Computed values

With r2SCAN, we obtain for MnCo3Ga4 in P4/mmm, No. 123 (remark: doubtful) a bulk modulus K of 145 GPa.
Calculations on B5PAs3Sb in R3m, No. 160 with PBEsol yield a bulk modulus K of 135 GPa.
With PBEsol, we obtain for Na3LuAs2 in C2/m, No. 12 a bulk modulus K of 42 GPa.
Calculations on SnGeSi4N8 in Pm, No. 6 with MACE-MPA-0 (machine-learned potential) yield a bulk modulus K of 183 GPa.
Calculations on NbMn2S6 in C2/m, No. 12 with rVV10 yield a bulk modulus K of 42 GPa.
Calculations on MgZr3 in R-3m, No. 166 with PET-MAD-S 1.6 (machine-learned potential) yield a bulk modulus K of 64 GPa.
With SOGGA, we obtain for CsIO3 in Pmn21, No. 31 a bulk modulus K of 24 GPa.
Calculations on TaVCo10Cu4 in Cmmm, No. 65 with PET-OMat-S (machine-learned potential) yield a bulk modulus K of 174 GPa.
Calculations on Sc8Pt4Cu2ZnCd in P2/m with PET-OMAD-S (machine-learned potential) yield a bulk modulus K of 118 GPa.
With PET-OMat-S (machine-learned potential), we obtain for CaAgGe2 in P21/m, No. 11 a bulk modulus K of 54 GPa.
Calculations on YSc2Hf3C5N in P1 with PET-OMAD-S (machine-learned potential) yield a bulk modulus K of 189 GPa.
With PET-OMat-S (machine-learned potential), we obtain for Ta8Zn in I4/mmm, No. 139 a bulk modulus K of 175 GPa.